Calculated properties

Crystal & Symmetry & Theory & Result \\
\hline
cubic Ba$_2$ScSbO$_6$ & Fm$\bar{3}$m & r2SCAN & electric field gradient (EFG) V$_{zz}$ at barium nuclei 0.00 ×10²¹ V/m²; electric field gradient (EFG) V$_{zz}$ at scandium nuclei 0.00 ×10²¹ V/m²; electric field gradient (EFG) V$_{zz}$ at antimony nuclei 0.00 ×10²¹ V/m²; electric field gradient (EFG) V$_{zz}$ at oxygen nuclei 8.00 ×10²¹ V/m²; O quadrupolar asymmetry parameter η$_Q$ 0.00; modulus of the oxygen nuclear quadrupole coupling e²Qq/h 4.95 MHz \\
orthorhombic Sr$_2$Pt$_3$ & Cmce & r2SCAN & electric field gradient (EFG) V$_{zz}$ at strontium nuclei -4.61 ×10²¹ V/m²; Sr quadrupolar asymmetry parameter η$_Q$ 0.36; modulus of the strontium nuclear quadrupole coupling e²Qq/h 34.0 MHz; Sr NQR frequency ν$_{NQR}$ (highest line) 5.61 MHz \\
KAlPo2 & I4/mcm & r²SCAN+rVV10 & electric field gradient (EFG) V$_{zz}$ at potassium nuclei 1.71 ×10²¹ V/m²; K quadrupolar asymmetry parameter η$_Q$ 0.00; modulus of the potassium nuclear quadrupole coupling e²Qq/h 2.49 MHz; K NQR frequency ν$_{NQR}$ (highest line) 1.25 MHz; electric field gradient (EFG) V$_{zz}$ at aluminum nuclei -0.30 ×10²¹ V/m²; Al quadrupolar asymmetry parameter η$_Q$ 0.00 \\
tetragonal GdRu$_4$Sn$_6$ & I$\bar{4}$2m & r2SCAN & electric field gradient (EFG) V$_{zz}$ at gadolinium nuclei 18.8 ×10²¹ V/m²; Gd quadrupolar asymmetry parameter η$_Q$ 0.00; modulus of the gadolinium nuclear quadrupole coupling e²Qq/h 579 MHz; Gd NQR frequency ν$_{NQR}$ (highest line) 289 MHz; electric field gradient (EFG) V$_{zz}$ at ruthenium nuclei 5.39 ×10²¹ V/m²; Ru quadrupolar asymmetry parameter η$_Q$ 0.17 \\